Simulation summary

PBEsol run on nickeline (NiAs) (P63/mmc), +1.5% uniaxial strain along [0001], other dimensions held finished: mean density of states in a window of roughly ±0.2 eV centred on E_F = 0.547 states/eV per atom, Fermi velocity averaged over the Fermi surface = 5.845 10⁵ m/s, Drude ħω_p (rms average over x, y and z) = 6.527 eV, basal-plane Drude plasma energy ħω_p = 6.487 eV, Drude plasma energy ħω_p along the c axis = 6.604 eV, product of resistivity and electron mean free path, averaged over directions = 8.235 10⁻¹⁶ Ω m²
rev-vdW-DF2 run on AlB2-type YB2 (P6/mmm) finished: mean density of states in a window of roughly ±0.2 eV centred on E_F = 0.325 states/eV per atom, Fermi velocity averaged over the Fermi surface = 6.026 10⁵ m/s